crystal	space group	system	theory	result	observed
tetragonal W<sub>4</sub>N<sub>3</sub>	I4/mmm, no. 139	at a pressure of 2 GPa	revTPSS	DOS near E<sub>F</sub> (about ±0.2 eV) 0.715 states/eV per atom	-
tetragonal BiCuSeO	P4/nmm, no. 129	at a pressure of 10 GPa	PBEsol	lowest optical phonon frequency at Γ (imaginary shown as negative) 70.30 cm-1	-
VS2	-	sheet, +0.75% uniaxial strain in its plane, at right angles to a shortest lattice vector	LDA	mean nearest-neighbor separation 2.310 Å; thickness t measured between outermost atomic centres 2.926 Å; d<sub>min</sub>(S–first shell) 2.310 Å; longest S–X distance (X = first-shell neighbor) 2.314 Å; resulting in-plane strain in the transverse direction -0.093 %	-
trigonal Hf<sub>4</sub>S<sub>2</sub>Se<sub>3</sub>Te<sub>3</sub>	P3m1, no. 156	-	PBE+D3(BJ)	atomic volume 25.2 Å^3/atom	-
NaFeN	P63mc	-0.5% biaxial strain in the (10-10) plane	PET-OMat-S+D3(BJ) (machine-learned potential)	lowest optical phonon frequency at Γ (imaginary shown as negative) 55.87 cm-1	-
monoclinic HgZn<sub>5</sub>Te<sub>6</sub>	Pm, no. 6	-	Stillinger-Weber (force field)	atomic volume 29.2 Å^3/atom	-
Pd3Nb2Se8	Pbam	-2% biaxial strain in the (001) plane	HSE06@PBE	computed smallest direct gap 1.171 eV	-
monoclinic MoReS<sub>2</sub>Te<sub>2</sub>	Pm, no. 6	-	PBE	DOS near E<sub>F</sub> (about ±0.4 eV) 0.221 states/eV per atom	-
orthorhombic La<sub>2</sub>YTaO<sub>7</sub>	Cmmm, no. 65	at a pressure of 10 GPa	PBEsol	cell parameter a 7.175 Å; cell length b 10.69 Å; c-axis lattice parameter 3.881 Å; density ρ 7.356 g/cm3; mean nearest-neighbor separation 2.107 Å; d<sub>min</sub>(Y–first shell) 2.327 Å	-
tetragonal PdPb<sub>2</sub>	I4/mcm, no. 140	+4.5% biaxial strain parallel to (001)	LDA	DOS near E<sub>F</sub> (about ±0.2 eV) 0.568 states/eV per atom	-
trigonal ZnS	P3m1, no. 156	-	HSE06@PBE	computed smallest direct gap 3.167 eV	ZnS (β, F-43m): band gap = 3.54 eV (300 K)
cubic AgCu<sub>2</sub>Sn	Fm-3m, no. 225	+3% biaxial strain parallel to (111)	PBE	computed E<sub>g</sub> 0.00 eV	-
PdNb<sub>2</sub>S<sub>6</sub>	-	two-dimensional crystal, in-plane ε<sub>xx</sub> = ε<sub>yy</sub> = -1%	PBEsol	workfunction 5.69 eV	-
CuGaSSe	P3m1	-0.75% uniaxial strain along [0001]	PBEsol	DOS near E<sub>F</sub> (about ±0.2 eV) 0.241 states/eV per atom; mean magnitude of the group velocity on the Fermi surface 2.436 10⁵ m/s; energy relative to the unstrained structure 0.416 meV/atom; stress along the uniaxial loading direction (positive for tension) -0.865 GPa	-
Li6PAs	P-6m2	-	SCAN	effective mass of electrons 0.31 mₑ	-
FeZnTe2	P-4m2	+1.2% biaxial strain in the (001) plane	rev-vdW-DF2	cell parameter a 4.089 Å; c-axis lattice parameter 6.025 Å; density ρ 6.205 g/cm3; mean nearest-neighbor separation 2.663 Å; d<sub>min</sub>(Te–first shell) 2.663 Å; longest Te–X distance (X = first-shell neighbor) 2.663 Å	-